First-principles data

Compound & Space group & System & experimental value & Functional & Result \\
\hline
PtCu & Pm-3m & at 12 GPa & - & PBEsol & volume 12.6 Å³ per atom \\
C$_{2}$NbZr & R$\bar{3}$m, rhombohedral & -0.75% uniaxial strain parallel to [0001] & - & PBE & mean transverse strain 0.180 % \\
β-lithium aluminide & - & +1.5% (001) biaxial strain & unstrained LiAl (NaTl type, Fd-3m): band gap 0 eV (metallic, no gap) & PBEsol & calculated band gap 0.00 eV \\
Mo$_{2}$S$_{7}$SeW$_{2}$ & Pm, monoclinic & - & - & GFN1-xTB (tight binding) & calculated band gap 1.33 eV \\